DFT results

r2SCAN meta-GGA predicts that Hf3Cu4Si4 (space group Immm) has a C11 of 284 GPa, a C12 of 128 GPa, a C13 of 91.4 GPa, a C22 of 261 GPa, a C23 of 86.0 GPa and a C33 of 321 GPa.
r²SCAN shifted to the HSE06 gap predicts that Ba2LaSbO6 (space group Pn-3) has a zero-frequency electronic refractive index of 1.94, an optical permittivity ε_opt of 3.78, a n(589 nm) of 1.98, a reciprocal dispersive power of 42, an optical absorption edge at 1 μm⁻¹ (direct transitions only) of 6.23 eV and a calculated E_onset − Eg of 0.42 eV.
HSE06 hybrid DFT predicts that ZnSn2F6 (space group P21/c) has a calculated smallest valence-to-conduction band separation at the same k-point of 5.26 eV, a calculated band gap in the presence of spin-orbit coupling of 5.08 eV and a calculated lowest direct bandgap including spin-orbit interaction of 5.21 eV.
r2SCAN meta-GGA gives LaRhCu2 (space group Pmmn) a C44 of 33.2 GPa, a C55 of 26.2 GPa and a C66 of 44.0 GPa.
r2SCAN meta-GGA predicts that Hf3CoNi2Al3 (space group P-62m) has a shortest Co–Al bond length of 2.42 Å, a shortest Ni–Al bond length of 2.59 Å and a shortest Hf–Ni bond length of 2.69 Å.
r2SCAN meta-GGA gives Sc2Mg2Zr (space group I4/mmm) a C11 of 112 GPa, a C12 of 12.2 GPa, a C13 of 44.2 GPa, a C33 of 75.8 GPa, a C44 of 62.7 GPa and a C66 of 18.6 GPa.
r2SCAN meta-GGA gives PuPdIn (space group P63/mmc) a Pu-projected spin moment magnitude from a calculation with spin-orbit coupling of 4.84 Bohr magnetons.
r²SCAN+rVV10 gives C12H16N2O5 (space group P-1) an energy above the convex hull of 138 meV per atom, an E_coh of 4.80 eV/atom and a theoretical density of 1.50 g cm⁻³.
r2SCAN meta-GGA gives Sr2PtHfO6 (space group P21/c) a calculated band gap of 2.21 eV.
r2SCAN meta-GGA predicts that Y2Ir3Al9 (space group Cmcm) has a ΔHf of -0.94 eV/atom.
HSE06 hybrid DFT predicts that Cs2MoBr4Cl2 (space group C2/m) has a size of the largest magnetic moment inside any molybdenum atomic sphere of 1.40 Bohr magnetons.
r²SCAN+rVV10 gives LiTlThSe3 (space group Cmcm) a calculated smallest valence-to-conduction band separation at the same k-point of 2.53 eV and a calculated band gap in the presence of spin-orbit coupling of 2.29 eV.
r2SCAN meta-GGA gives Y2B4C (space group Immm) a C44 of 78.9 GPa, a C55 of 149 GPa and a C66 of 155 GPa.
r²SCAN+rVV10 gives YSnOSe2 (space group P4/nmm) a bare conduction-electron plasma energy Ep of 4.17 eV, a lowest principal unscreened plasma frequency of 0.21 eV, a position of the lowest plasmon resonance of 1.70 eV, an interband transition threshold of 1.49 eV, a transparency window width above the plasmon energy of 0.00 eV and a fraction of incident sunlight absorbed by an opaque specimen of 60 %.
r2SCAN meta-GGA predicts that CdBeSe2 (space group Cm) has a mean atoms-in-molecules (AIM) basin volume for Cd of 21.0 Å3, a mean atoms-in-molecules (AIM) basin volume for Be of 2.5 Å3 and a mean atoms-in-molecules (AIM) basin volume for Se of 32.9 Å3.
r²SCAN+rVV10 gives Hf2GaTe (space group Cmcm) a n(Hf 5d) per atom summed over filled states of 3.1, a normalized first moment of the occupied Hf 5d projected density of states about EF of -2.33 eV, a n(Ga 4s) per atom summed over filled states of 1.0, a normalized first moment of the occupied Ga 4s projected density of states about EF of -7.36 eV, a n(Ga 4p) per atom summed over filled states of 2.4 and a normalized first moment of the occupied Ga 4p projected density of states about EF of -3.17 eV.